Task: estimate the PBE+U result for Eu2Cu9Mn3As7 [Pm].
Answer: lattice parameter a 9.930 Å, lattice parameter b 4.021 Å, unit-cell edge length c 9.933 Å and lattice parameter β (conventional cell) 120.0 °

Experimentally, unstrained InAs (wurtzite, P63mc) has a = 4.274 Å. Experimentally, unstrained InAs (zincblende, F-43m) has a density of 5.67 g/cm³ (300 K).
Q: What does DFT (LDA) give for wurtzite InAs [P63mc] (+2.4% biaxial strain in the (11-20) plane)?
A: The lattice parameter a is 4.318 Å, the unit-cell edge length c is 7.169 Å, the calculated density is 5.561 g/cm³, the ⟨dNN⟩ is 2.629 Å, the min. In–1NN distance is 2.629 Å and the longest In–X distance (X = first-shell neighbor) is 2.661 Å.

Task: estimate the DFT-r2SCAN result for the scandium aluminum nitride Sc₂AlN₃ [Immm] (-0.5% biaxial strain in the (001) plane).
Answer: lattice parameter a 3.052 Å, lattice parameter b 4.414 Å, unit-cell edge length c 9.210 Å, calculated density 4.254 g/cm³, ⟨dNN⟩ 2.125 Å and min. Sc–1NN distance 2.160 Å

Task: estimate the DFT-PBEsol result for Rb4PtPdC4 [P-3m1].
Answer: lattice parameter a 5.339 Å, unit-cell edge length c 10.43 Å, calculated density 4.457 g/cm³, ⟨dNN⟩ 2.155 Å, min. Pt–1NN distance 1.964 Å and longest Pt–X distance (X = first-shell neighbor) 1.964 Å

Q: What does DFT-PBE give for ordered CuIn₀.₂₅Ga₀.₇₅O₂ [P3̄m1]?
A: The lattice parameter a is 3.094 Å, the unit-cell edge length c is 23.24 Å, the calculated density is 6.088 g/cm³ and the ⟨dNN⟩ is 1.915 Å.

Q: What does DFT-r2SCAN give for the barium titanium tin oxide Ba₂TiSnO₆ [P4/mmm] (-2% biaxial strain in the (110) plane)?
A: The lattice parameter a is 5.729 Å, the unit-cell edge length c is 3.997 Å, the calculated density is 6.804 g/cm³, the ⟨dNN⟩ is 2.148 Å, the min. Ti–1NN distance is 1.939 Å and the longest Ti–X distance (X = first-shell neighbor) is 2.012 Å.

Task: estimate the DFT-PBEsol result for ZnMnTe2 [Pmmm].
Answer: lattice parameter a 3.966 Å, lattice parameter b 3.985 Å, unit-cell edge length c 5.673 Å, calculated density 6.956 g/cm³, ⟨dNN⟩ 2.811 Å and min. Zn–1NN distance 2.811 Å

Q: What does DFT-PBE give for the palladium cobalt ruthenium germanide PdCo₂RuGe₂ [P6̄m2] (at 10 GPa)?
A: The lattice parameter a is 4.170 Å, the unit-cell edge length c is 5.103 Å, the calculated density is 10.17 g/cm³, the ⟨dNN⟩ is 2.442 Å, the min. Co–1NN distance is 2.510 Å and the longest Co–X distance (X = first-shell neighbor) is 2.734 Å.